Computed values

GeSe2 (P-3m1), Cr substituting for Ge, 1 in 9 by rev-vdW-DF2 -> net spin moment of the cell 2.388 μB, largest spin moment on one atom 2.417 μB